the gas-phase reaction [Ge(NH2)2]2 → 2 Ge(NH2)2 was studied in CCSD(T)//PBE0-D3(BJ) (remark: not checked against measurements), where its 298 K dissociation enthalpy equals 79.2 kJ/mol.
Within ωB97M(2)//PBE0-D3(BJ), the gas-phase reaction [AlMe2(OiPr)]2 → 2 AlMe2(OiPr) (remark: not checked against measurements) is found to have a 298 K dissociation enthalpy of 247.8 kJ/mol.
the gas-phase reaction [Sc(OSiMe3)3]2 → 2 Sc(OSiMe3)3 was studied in ωB97M(2)//PBE0-D3(BJ) (remark: not checked against measurements), where its 298 K dissociation enthalpy equals 312.7 kJ/mol.
Within CCSD(T)//PBE0-D3(BJ), the gas-phase reaction [Ge(OEt)2]2 → 2 Ge(OEt)2 (remark: not checked against measurements) is found to have a 298 K dissociation enthalpy of 107.8 kJ/mol.